{"compound": "Sn4As3", "space_group": "R-3m", "method": "PET-OMat-S (machine-learned potential)", "ΔEf [eV per atom]": -0.08}
{"compound": "Zr3Ti3NiAl2", "space_group": "Amm2", "method": "SCAN", "remark": "doubtful: it includes the strain energy of another functional's geometry", "ΔEf [eV per atom]": -0.31}
{"compound": "ordered BiSeI0.5Br0.5", "space_group": "Pmn21", "method": "PET-OMAD-S (machine-learned potential)", "ΔEf [eV per atom]": -0.55}
{"compound": "6R-tantalum(IV) sulfide", "system": "two-dimensional structure, 1 layer", "method": "GGA-PBEsol", "remark": "doubtful: it includes the strain energy of another functional's geometry", "ΔEf [eV per atom]": -1.07}
{"compound": "VYAs4", "space_group": "Pmn21", "method": "LDA", "ΔEf [eV per atom]": -0.60}
{"compound": "Sb2SSeTe", "space_group": "R3m", "method": "r2SCAN+D4", "remark": "doubtful: it includes the strain energy of another functional's geometry", "ΔEf [eV per atom]": -0.22}
{"compound": "AlNbN2Br2", "space_group": "Pm", "system": "sheet, 1 layer", "method": "SevenNet-l3i5 (machine-learned potential)", "remark": "doubtful: it includes the strain energy of another functional's geometry", "ΔEf [eV per atom]": -0.83}
{"compound": "TiLiO2", "space_group": "I41/amd", "method": "r²SCAN", "ΔEf [eV per atom]": -2.88}